Calculated properties

unsupported orthorhombic TiO₂(110) film (α-PbO₂ type, Pbcn, 4 cation layers), indexing cell 4.5 Å × 5.5 Å × 4.9 Å, H₂O uptake of 2 per 35 Å² per side by r2SCAN on r2SCAN+rVV10 geometries (remark: the same calculation in r2SCAN+rVV10 missed its lab check) -> surface energy σ (mean of both faces, relative to the crystal and free H2O at 0 K) -0.1 J/m2, ΔE_ads per H₂O vs. the bare slab (exothermic if negative) -1.430 eV